First-principles data

crystal, symmetry, theory, isolated monolayer bandgap (HSE06) [eV]
GeSe, Pmn21, HSE06, 2.43